[DFT (r2SCAN)] RbB₂PO₆ (Pna2₁, #33): shear modulus = 34 GPa, Young's modulus = 74 GPa
[DFT (r2SCAN)] K3BiTe3 (P213): shear modulus = 7 GPa, Young's modulus = 17 GPa
[DFT (r2SCAN)] Al₅Nb (P6₃22, #182): shear modulus = 53 GPa, Young's modulus = 139 GPa
[DFT (r2SCAN)] MgCd4Ge2Te4Se3 (P3m1): shear modulus = 17 GPa, Young's modulus = 44 GPa